DFT results

1. P-3m1 ZrS2(0001) on R-3c TeO3(0001): r²SCAN+rVV10 work of separation 1.55 J/m², shortest distance across 1.50 Å, interface dipole -0.982 eV
2. Cu (110) [Fm-3m]/NiAl (110) [Pm-3m]: r²SCAN+rVV10 work of separation 3.05 J/m², shortest distance across 2.38 Å, contact potential -0.365 eV
3. Au (111) coating on Ta2O5 (100): r²SCAN+rVV10 with HSE06 band edges electron barrier 0.842 eV [experiment: Au on Ta2O5: Schottky barrier for electrons 1.6 eV (film, 298 K, gas-anodized oxide, Schottky emission)]
4. monolayer ZrS2 on Nb(110): r²SCAN+rVV10 with HSE06 band edges (remark: the sheet didn't stay whole; this method failed a lab check: a barrier's change between two contacts, against spectra) electron barrier 0.601 eV, hole barrier 1.39 eV
5. CaO (100) [Fm-3m]/AlF3 (01-12) [R-3c] heterojunction: r²SCAN+rVV10 with HSE06 band edges valence offset (film less substrate) 8.18 eV, conduction offset (film less substrate) 2.75 eV
6. NbAs2 (001) [C2/m]/ZrGeTe4 (010) [Cmc21]: r²SCAN+rVV10 shortest distance across 2.66 Å, interface dipole -0.475 eV
7. P63/mmc Ti2GaN(0001) on Pmmn Cu3Al(100): r²SCAN+rVV10 work of separation 4.25 J/m², shortest distance across 2.49 Å, contact potential -0.0710 eV
8. Fm-3m MnO(100) on Pbcn Rh2S3(100): r²SCAN+rVV10 work of separation 0.941 J/m², shortest distance across 2.50 Å, interface dipole -1.30 eV